Formula  Symmetry  System  Theory  Remark  Result
orthorhombic HfTaW₂Si₂  Fmm2, no. 42  -  HSE  -  density of states within about 0.4 eV of the Fermi energy 0.523 states/eV per atom
orthorhombic TaV₂Si₆  C222, no. 21  -  OFR2  doubtful: it includes the strain energy of another functional's geometry  formation energy -0.42 eV per atom
orthorhombic GaAlNAs  Pmn2₁, no. 31  (110) slab, 12.6 Å thick layer  r²SCAN  -  conduction band minimum below the vacuum level 5.11 eV
tetragonal Sc₃Pt₂In  P4/mmm, no. 123  (101) slab, 12.6 Å thick layer  r²SCAN  -  mean nearest-neighbor separation 2.752 Å; slab thickness d between the centres of the outermost atoms 11.30 Å; shortest interatomic distance d_min 2.578 Å